DFT results

DFT-LDA run on Cu2Sb-type MnAlGe (P4/nmm), (100) surface, 9.6 Å film finished: work function = 4.56 eV
DFT (PBE) run on MgCdSSe (P3m1) finished: theoretical smallest direct gap = 1.725 eV
DFT (r2SCAN) run on ordered Ta0.5Nb0.5Al5 (P312), substitutional Sn on the Al site (site 4 of 5), Sn doping level: 10% (remark: doubtful) finished: density of states within about 0.4 eV of the Fermi level = 0.292 states/eV per atom
DFT (PBEsol) run on CdMnSSe (R3m), (11-20) surface, 3.8 Å film (remark: not the ground state) finished: ionization energy = 4.73 eV
rVV10 run on SnGe3SSe3 (Pm), substitutional Bi on the Se site (next to 2 Ge and 1 Sn), 1 of 12 replaced finished: lattice constant a = 4.535 Å, lattice constant b = 3.977 Å, lattice constant c = 11.39 Å, mean distance from the doped site to its 3 nearest neighbours = 2.952 Å, change in volume per atom = 1.463 %
DFT-LDA run on Ge2SiC3 (Cm), (010)-oriented surface, 6.4 Å slab finished: ionization energy = 4.78 eV
hybrid DFT (HSE06) run on ordered In0.25Ga0.75N (P3m1), neutral Ga vacancy (site 3 of 3), 32-atom supercell finished: theoretical gap between filled and empty levels = 0.975 eV, net spin moment of the cell = 2.998 μB, largest spin moment on one atom = 0.581 μB
r2SCAN+SOC run on intermetallic TiMoRe2 (Fm-3m), (110)-oriented surface, 4.4 Å slab finished: work function = 4.58 eV
DFT (PBEsol) run on ZrCl, sheet finished: work function = 3.83 eV
DFT (PBE) run on NaCl-type zirconium monoarsenide finished: density of states within about 0.4 eV of the Fermi level = 0.485 states/eV per atom
DFT (PBE) run on LaRu2P2 (lanthanum ruthenium phosphide) (I4/mmm), (101)-oriented surface, 11.4 Å slab finished: mean distance to the nearest neighbour = 2.469 Å, distance between the film's outermost nuclei = 10.24 Å, shortest distance between two atoms = 2.280 Å
GFN1-xTB (tight binding) run on MoSi4C5 (R3m) finished: density of states within about 0.4 eV of the Fermi level = 0.194 states/eV per atom
hybrid DFT (HSE06) run on In2TeS (Pmn21), (100) surface, 4.2 Å film (remark: doubtful) finished: theoretical band gap = 1.60 eV
DFT (PBEsol) run on HfTiSi4 (P-1), neutral Si vacancy (next to 2 Hf, 2 Si and 4 Ti), 36-atom cell, from the pure elements finished: defect formation energy = 0.96 eV
DFT (PBEsol) run on Cu3S4 (copper sulfide) (Fd-3m) finished: volume = 16.0 Å³/atom
DFT (PBEsol) run on Ga2Al2BiAs3 (gallium aluminum bismuth arsenide) (Fmm2) finished: theoretical band gap = 0.31 eV